DFT results

Crystal & Space group & Case & Theory & Remark & Result \\
\hline
Mg6InSn & P4/mmm & - & GGA-PBEsol & doubtful & mean density of states in a window of roughly ±0.4 eV centred on EF 0.432 states/eV per atom \\
PbSnS₂ & P2₁/c, no. 14 & - & DFT-LDA & doubtful: it includes the strain energy of another functional's geometry & formation energy from the elements -0.5 eV per atom \\
scheelite-type sodium rhenate(VII) & - & (101) facet, thickness t = 9.8 Å & r2SCAN meta-GGA & - & electron affinity χ 3.3 eV \\
ZrNbSn₂S₈ & Pm, no. 6 & Al on the Sn site (Al(Sn)) (site 2 of 2), 1 of 8 replaced & r2SCAN meta-GGA & - & mean density of states in a window of roughly ±0.4 eV centred on EF 0.192 states/eV per atom \\
AgCu₂SbTe₄ & I4̄2m, no. 121 & - & MS0 & - & mean density of states in a window of roughly ±0.4 eV centred on EF 0.298 states/eV per atom \\
ordered AlAs₀.₂P₀.₆Sb₀.₂ & Cm, no. 8 & - & r2SCAN meta-GGA & - & theoretical density 3.130 g/cm3; average nearest-neighbour interatomic distance 2.409 Å; unit-cell parameter a 20.77 Å; lattice parameter b 3.992 Å; lattice constant c 5.645 Å; β angle of the conventional unit cell 105.8 degrees \\
Hf5AgSn3 & P63/mcm & Zr substituting for Hf (7-fold site), 1 in 20 & HSE06 hybrid DFT & - & mean density of states in a window of roughly ±0.4 eV centred on EF 0.529 states/eV per atom \\
Au8In3 & C2/m & neutral Ne interstitial, 33-atom cell & GGA-PBEsol & - & mean density of states in a window of roughly ±0.4 eV centred on EF 0.269 states/eV per atom \\